Simulation summary

| formula | space group | case | theory | remark | result |
|---|---|---|---|---|---|
| K2CuC2O6 | Fdd2 | at 9 GPa | HSE06 | - | computed VBM–CBM gap 3.96 eV |
| Au2KP | I-42d | +1.5% biaxial strain parallel to (001), zero out-of-plane strain | vdW-DF-C09 | - | orientationally averaged effective hole mass (harmonic average) 0.284 m0 |
| Hf3O18Si3Y4 | Cm | in the Y4Hf3Ti3O18 lattice | r²SCAN | - | conduction-band effective mass 1.15 m0 |
| AsGaIn5Sb5 | P3m1 | (0001) biaxial strain, ε = +0.75% | r²SCAN | - | out-of-plane strain ε⊥ for the (0001) orientation -0.411 % |
| Ag2Co2O6Te | C2/m | - | r²SCAN | doubtful | c-axis length 6.320 Å |
| AlGaLaZn2 | Imm2 | at p = 4 GPa | r²SCAN | - | D(E) averaged from about 0.2 eV below to about 0.2 eV above EF 0.273 states/eV per atom |
| ClHOSr | C2/m | - | HSE06 | - | computed minimum direct band gap 6.393 eV |
| Mg2Cd3Se3Te2 | R3m | -4.5% biaxial strain in the (10-10) plane | PET-MAD-S 1.6+D3(BJ) (machine-learned potential) | - | V/N 28.5 Å^3/atom |
| Co2FePt2 | Imm2 | - | r²SCAN | - | magnetic moment 1.47 Bohr magnetons per atom |
| V8Zn | I4/mmm | ε_[100] = +0.5%, uniaxial | GGA-PBEsol | - | V/N 13.1 Å^3/atom |
| TaNbVWTe8 | Cm | - | PBEsol+DMFT | - | largest persistent d-electron local moment in the paramagnet 1.060 Bohr magnetons; instantaneous d-shell moment (maximum over sites) 2.121 Bohr magnetons; quasiparticle mass enhancement 1.518 |
| Al3Cu4 | C2/m | - | r²SCAN | - | V/N 12.8 Å^3/atom |